Simulation summary

crystal  symmetry  system  method  density of states within about 0.4 eV of the Fermi level [states/eV per atom]
Ca2Ta25C27  I4/mmm  middle pair  r2SCAN  0.284